Formula & Symmetry & Case & Method & Remark & Result & experiment \\
\hline
FHHg & P4/nmm, No. 129 & - & GAM & - & near-Fermi-level density of states (DOS, window half-width ≈ 0.2 eV) 0.194 states/eV per atom & - \\
CuZnAs & P63mc & -1.5% biaxial strain in the (11-20) plane & DFT-r2SCAN & - & near-Fermi-level density of states (DOS, window half-width ≈ 0.2 eV) 0.047 states/eV per atom; E_strained − E_unstrained 3.532 meV/atom; direction-averaged in-plane stress σ_ip (positive for tension) -2.127 GPa & - \\
AlB4N5 & Imm2 & - & HSE12s & - & optical absorption threshold at 10 per micron 8.621 eV; reflectance (589 nm) 11.87 %; refractive index at 589 nm 2.051; k (589 nm) 0.000; refractive index at 193 nm 2.297; k (193 nm) 0.010 & - \\
CdHg3S4 & R3m & -1.2% uniaxial strain along [11-20] & DFT-PBEsol & - & E_strained − E_unstrained 0.546 meV/atom; uniaxial stress (tension positive) -0.545 GPa & - \\
BeCdSeTe & P-4m2, No. 115 & - & M06-SX & - & calculated band gap 2.24 eV & - \\
V2SnO6 & P-31m & no spin & DFT (LDA) & doubtful: it includes the strain energy of another functional's geometry & energy relative to the ferromagnetically initialized configuration -5.19 meV per V atom & - \\
BrCaPSr & R3m, No. 160 & - & DFT-HSE06 & - & calculated min. direct gap 2.591 eV & - \\
Bi2Se3 & P31c, No. 159 & - & HSEsol & - & calculated band gap 1.23 eV & Bi2Se3 (tetradymite type, R-3m): band gap = 0.28 eV \\